Simulation summary

| Crystal | Symmetry | System | Method | Atomic volume [Å3/atom] |
|---|---|---|---|---|
| Al2SiC2 | P3m1, trigonal | non-spin-polarized | r2SCAN meta-GGA | 12 |
| PtSi2As4 | P-3, trigonal | - | r²SCAN+rVV10 | 21 |
| AlCrGeSe5 | P2/c, monoclinic | - | r²SCAN+rVV10 | 26 |
| CuGaAl2O5 | C2/m | - | r2SCAN meta-GGA | 10 |
| Hf6Zr2C | P-3m1, trigonal | - | r2SCAN meta-GGA | 21 |
| RuRe2O6 | Pbcn | - | r2SCAN meta-GGA | 10 |
| HfO(CO3) | P-1, triclinic | - | r²SCAN+rVV10 | 12 |
| BeSiBN3 | C222 | - | r2SCAN meta-GGA | 7 |
| BaZrWN4 | P-1, triclinic | - | r2SCAN meta-GGA | 16 |
| MnCoGe2 | Pmn2_1, orthorhombic | - | r2SCAN meta-GGA | 14 |
| CrIr2 | Cmcm | - | r2SCAN meta-GGA | 14 |
| Cu8Bi | P-3, trigonal | - | r2SCAN meta-GGA | 14 |
| Cr2AuC | P6_3/mmc, hexagonal | - | r2SCAN meta-GGA | 13 |
| WRuIr2Pt | C2/m, monoclinic | - | r2SCAN meta-GGA | 15 |
| CsV3Se3 | P2_1/m, monoclinic | - | r²SCAN+D4 | 25 |
| RbKZrCl3F3 | P-3, trigonal | - | r2SCAN meta-GGA | 26 |
| Ba3HfO5 | P2_1/m, monoclinic | - | r2SCAN meta-GGA | 18 |
| V4Si | R-3c | - | r2SCAN meta-GGA | 13 |
| ZnBe2Te3 | Cc, monoclinic | - | r²SCAN+rVV10 | 24 |
| ThTi6N2 | P21212 | - | r2SCAN meta-GGA | 16 |
| La2NiSnS6 | P2_1/c, monoclinic | - | r²SCAN+rVV10 | 22 |
| Bi2CdS4 | C2/m | - | r²SCAN+rVV10 | 24 |
| Pb2InGaTe5 | Pna2_1, orthorhombic | - | r²SCAN+rVV10 | 35 |
| W2Ge | Pmma, orthorhombic | - | r2SCAN meta-GGA | 18 |